Computed values

Within r2SCAN+U, Ni2Te3O7(SeO3) (space group Pnma) is found to have a net magnetic moment of 0.00 μB per atom.
Within r2SCAN, MgZrAg2 (space group Fm-3m) is found to have a mean Bader basin volume (Mg) of 6.2 Å³, a mean Bader basin volume (Zr) of 16.0 Å³ and a mean Bader basin volume (Ag) of 26.8 Å³.
Within r2SCAN+U, Sr4Ta3VO12 (space group Im-3m) is found to have a states at the Fermi level per eV per atom of its element (Sr 4d) of 0.031, a states at the Fermi level per eV per atom of its element (Ta 5d) of 0.64, a states at the Fermi level per eV per atom of its element (V 3d) of 0.087 and a states at the Fermi level per eV per atom of its element (O 2p) of 0.032.
InGeIrO6 (space group P-31c) was studied in r2SCAN, where its field gradient Vzz (In) equals -2.25 ×10²¹ V/m², its field gradient's asymmetry (In) equals 0.00, its quadrupole coupling size (In) equals 42.1 MHz, its highest NQR line (In) equals 7.01 MHz, its field gradient Vzz (Ge) equals 2.29 ×10²¹ V/m² and its field gradient's asymmetry (Ge) equals 0.00.